Within DFT (r2SCAN), K3NbO8 (I-42m) (remark: doubtful: it includes the strain energy of another functional's geometry) is found to have a formation energy from the elements of -1.51 eV/atom.
H$_4$Mg$_3$O$_5$ (P$\bar{3}$m1) was studied in rev-vdW-DF2, where its formation energy from the elements equals -2.03 eV/atom.